| Formula | Symmetry | System | Method | Remark | Result |
|---|---|---|---|---|---|
| ordered MgSe₀.₇₅Te₀.₂₅ | Cm | - | PET-MAD-S 1.6 (machine-learned potential) | - | heat of formation -1.4 eV/atom |
| cadmium stannate | Pbam | under biaxial strain of -1.2% in the (100) plane | MACE-MPA-0 (machine-learned potential) | without LO-TO splitting | ω_max(Γ) 576 cm-1 |